DFT results

As measured, unstrained SiO2 (amorphous) has a refractive index of 1.46 (glass). As measured, unstrained SiO2 (α-quartz, P3121) has an exciton binding energy of 0.6 eV (single crystal, approximate, absorption edge minus first exciton peak). According to HSE06+BSE, keatite (SiO2) [P43212] (+3.6% shear strain between [001] and [110]) has a binding energy of the lowest direct exciton of 1.275 eV and a refractive index at 589 nm with excitons of 1.555.
At the PET-OMat-S (machine-learned potential) level, Rh2Ni3 [Immm] (under biaxial strain of -0.75% in the (001) plane) shows an energy relative to the unstrained cell of 1.478 meV/atom and a mean in-plane stress, positive in tension of -2.592 GPa.
At the SOGGA level, hexagonal yttrium disilicide (+2.25% [1-100]/[11-20] shear strain) (remark: doubtful: the k-mesh, or the interpolation on it, may be too coarse) shows an energy relative to the unstrained cell of -0.803 meV/atom and a shear stress of -0.351 GPa.
At the GGA-PBEsol level, Co2Pt2Ni3Al7 [P4/mmm] (under biaxial strain of +2% in the (001) plane) shows a computed band gap of 0.00 eV.